Simulation summary

| Formula | Space group | Functional | Result |
|---|---|---|---|
| PtSrZr | P4/nmm | DFT (r2SCAN) | cell volume per atom 27.6 Å3/atom |
| AsCl₅Rb₂ | I4mm | hybrid DFT (HSE06) | calculated smallest direct band-gap energy E_g,dir 4.35 eV; calculated band gap including spin-orbit coupling 4.09 eV |
| VRu2Pd | P4/mmm | DFT (r2SCAN) | average volume of vanadium atoms by Bader partitioning 9.3 Å^3; average volume of ruthenium atoms by Bader partitioning 15.1 Å^3; average volume of palladium atoms by Bader partitioning 15.0 Å^3 |
| SrBiO(BO3) | C2/m | DFT (r2SCAN) | EFG V_zz (Sr) -2.57 ×10²¹ V/m²; EFG asymmetry parameter η at the Sr site 0.80; Sr quadrupolar coupling constant C_Q (absolute value) 18.9 MHz; highest NQR transition frequency for Sr 2.99 MHz; EFG V_zz (Bi) -86.4 ×10²¹ V/m²; EFG asymmetry parameter η at the Bi site 0.40 |